First-principles data

Task: estimate the rev-vdW-DF2 result for NiCp2 adsorbed on bare W(110) (associative (non-dissociative) adsorption at 0.88 nm⁻²) (remark: partly dissociated, with a bond stretched by over 18%).
Answer: shortest Ni-W bond length between adsorbate and surface 2.40 Å